First-principles data

formula & symmetry & system & method & remark & magnetic moment [μB/atom] \\
\hline
CoFe$_{3}$B$_{4}$ & Pm & - & GGA-PBEsol & - & 0.42 \\
Sr6FeIr2O12 & C2/m & - & r²SCAN & - & 0.38 \\
Fe$_{2}$BiCl & - & isolated sheet & GGA-PBE & - & 1.27 \\
CrTiHfN$_{3}$ & P3m1 & biaxial ε$_{∥}$ = -2%, (0001) plane & GGA-PBEsol & - & 0.37 \\
Mn$_{2}$Co$_{4}$GeSb & R$\bar{3}$m & biaxially strained by -3% in the (0001) plane, cell otherwise fixed & GGA-PBE & - & 1.35 \\
NiPd3 & Pm-3m & on the lattice of Al3Ni & GGA-PBEsol & doubtful & 0.36 \\
CrMnSb2 & P-3m1 & - & r2SCAN+rVV10 & - & 1.68 \\
K3MoBr6 & Fm-3m & - & AM05 & - & 0.30 \\